{"formula": "gaseous Ir(hfac)(C2H4)2⁻", "case": "doublet, anion of: bis(ethylene)(hexafluoroacetylacetonato)iridium", "xc": "ωB97X-D3(BJ)", "zero-point energy [eV]": 4.788}
{"formula": "gaseous Co(OAc)2⁺", "case": "triplet, cation of: bis(acetato)cobalt", "xc": "ωB97X-D3(BJ)", "zero-point energy [eV]": 2.838}
{"formula": "gaseous MoF3(NH2)⁻", "case": "quartet, anion of: amidotrifluoromolybdenum", "xc": "ωB97X-D3(BJ)", "zero-point energy [eV]": 0.818, "lowest harmonic wavenumber [cm-1]": 28, "highest harmonic wavenumber [cm-1]": 3643}
{"formula": "gaseous SiH2(SMe2)", "case": "name: (dimethyl sulfide)dihydridosilicon", "xc": "ωB97X-D3(BJ)", "zero-point energy [eV]": 2.548}
{"formula": "gaseous GaMe2(OCH2CF3)⁺", "case": "doublet, cation of: dimethyl(2,2,2-trifluoroethoxo)gallium", "xc": "ωB97X-D3(BJ)", "zero-point energy [eV]": 3.220}
{"formula": "gaseous Ag(N2)⁻", "case": "singlet, anion of: (dinitrogen)silver", "xc": "ωB97X-D3(BJ)", "zero-point energy [eV]": 0.160}
{"formula": "gaseous ZrBr⁻", "case": "triplet, anion of: zirconium monobromide", "xc": "ωB97X-D3(BJ)", "zero-point energy [eV]": 0.013, "harmonic wavenumber [cm-1]": 217}
{"formula": "gaseous VO(OiPr)2⁻", "case": "triplet, anion of: diisopropoxooxovanadium", "xc": "ωB97X-D3(BJ)", "zero-point energy [eV]": 5.388}
{"formula": "gaseous Ti(GeH3)Cl3⁻", "case": "doublet, anion of: trichloro(germyl)titanium", "xc": "ωB97X-D3(BJ)", "zero-point energy [eV]": 0.701, "lowest harmonic wavenumber [cm-1]": 8, "highest harmonic wavenumber [cm-1]": 2054}
{"formula": "gaseous MoOCl(NEtMe)⁻", "case": "doublet, anion of: chloro(ethylmethylamido)oxomolybdenum", "xc": "ωB97X-D3(BJ)", "zero-point energy [eV]": 3.093}
{"formula": "gaseous ZrF4(PH3)⁺", "case": "doublet, in loosely held pieces, cation of: tetrafluoro(phosphine)zirconium", "xc": "ωB97X-D3(BJ)", "zero-point energy [eV]": 0.938}
{"formula": "gaseous Ru(O2CH)", "case": "name: (formato)ruthenium", "xc": "ωB97X-D3(BJ)", "zero-point energy [eV]": 0.627, "lowest harmonic wavenumber [cm-1]": 187, "highest harmonic wavenumber [cm-1]": 3055}